First-principles data

Within LAK on r2SCAN geometries, an O atom (bonded to 3 In and 1 Ga; 2.83 Å from the defect) at an O vacancy holding one H (charge +1; as H on metal; the missing O was bonded to 1 In and 2 Ga; nearest metals Ga at 2.0 Å, In at 2.1 Å, Ga at 3.0 Å, Ga at 3.1 Å and Ga at 3.6 Å) in amorphous indium-gallium oxide (1:5 In:Ga) (remark: such values missed their lab check; a learned potential made the glass) is found to have a quadrupole coupling C_Q of ¹⁷O of -2.67 MHz.
An O atom (bonded to 3 In at 2.05 to 2.11 Å) in amorphous In-Ga-Zn oxide (In:Ga:Zn = 2:3:1) (defect-free, quenched sample 7) was studied in r2SCAN (remark: such values missed their lab check; a learned potential made the glass), where its quadrupole coupling C_Q of ¹⁷O equals 4.15 MHz and its field-gradient asymmetry η equals 0.22.
Within HSE06 on r2SCAN geometries, an O atom (bonded to 2 In and 1 Zn at 1.98 to 2.15 Å) in amorphous indium-zinc oxide (2:1 In:Zn) (pristine structure from quench run 4) (remark: such values missed their lab check; a learned potential made the glass) is found to have a quadrupole coupling C_Q of ¹⁷O of 4.13 MHz.